r2SCAN0 run on Hf₁₅BiAcSr₁₅O₄₈ (space group P1) finished: theoretical band gap = 4.87 eV
r2SCAN run on Zn₁₂Co₄Fe₉ (space group I4/mmm) finished: volume = 12.6 Å³/atom
the study of doping limits (r2SCAN, against HSE06's band edges) run on ordered Mg₀.₂₅Zn₀.₇₅O (space group P-4m2) finished: p-type doping limit above the valence-band top = 0.17 eV, n-type doping limit below the conduction-band bottom = -1.60 eV
r2SCAN+rVV10 run on (106)-oriented Zn₃Hg₃Se₄S₂ surface (space group I-42d) finished: surface energy = 0.44 J/m2
r2SCAN run on (21-32)-oriented Rh₃Ni₂La surface (space group P6/mmm), no spin finished: work function = 3.98 eV
r2SCAN run on Al₃W₄B₄ (space group Immm) finished: density = 11.46 g/cm³, energy above competing phases = 17 meV/atom, cohesive energy = 6.45 eV/atom, states at Fermi level = 0.21 per eV per atom
r2SCAN+rVV10 run on LiMg6InO8 (space group I4/mmm) finished: volume = 9.6 Å³/atom
r2SCAN run on (001)-oriented VZrGe surface (space group I4/mmm) finished: work function = 2.95 eV
G0W0 with spin-orbit coupling run on OsSiAsP (space group Pnma) finished: theoretical band gap = 0.98 eV
r2SCAN run on Tl₂Hf₅B₈ (space group P-6m2) finished: volume = 12.7 Å³/atom
r2SCAN run on AuCuTi₂Si₂ (space group Pmn2₁) finished: density = 7.77 g/cm³, energy above competing phases = 35 meV/atom, states at Fermi level = 0.60 per eV per atom
r2SCAN+U ΔSCF, scaled to measurement run on CaGeN2 (space group I-42d) finished: estimated energy of Ce³⁺'s lowest 4f-5d absorption = 2.83 eV